| Formula | System | Theory | Remark | E(-1/-2) − E_v, m-HfO2 [eV] |
|---|---|---|---|---|
| interfacial O-vacancy–NH complex at the monoclinic HfO2(001)/amorphous SiO2 interface | 0.7 Å from interface 1, on the monoclinic HfO2 side | TASK | one site in one model; a metastable level in HSE06; the passivant doesn't stay bonded at the defect; the same calculation in HSE06 missed its lab check | 4.74 |